{"formula": "Zr4RhIr2", "sg": "R-3m", "xc": "DFT-r2SCAN", "width of the hyperbolic frequency range [eV]": 0.00, "average interband contribution to Im(ε) in the 800–2500 nm range": 25}
{"formula": "La2RuIr3Ge4", "sg": "P-4m2", "xc": "DFT-r2SCAN", "V/N [Å³ per atom]": 18.7}
{"formula": "LaPdScSe3", "sg": "P21/m", "xc": "DFT-r2SCAN", "CIELAB lightness": 68, "a* (CIELAB colour)": -1, "b*": 1, "C* (CIELAB color)": 2}
{"formula": "Bi6Ti3WO18", "sg": "P1", "xc": "DFT-r2SCAN", "electric field gradient Vzz at W [×10²¹ V/m²]": 11.9, "electric field gradient asymmetry η at the tungsten nucleus": 0.54}